First-principles data

r2SCAN+U predicts that Li3UF6 in C2/m has a volume of 11 Å³/atom.
r2SCAN meta-GGA gives orthorhombic Li$_{2}$TaNbO$_{4}$ in No. 51 a formation enthalpy of -2.6 eV atom⁻¹.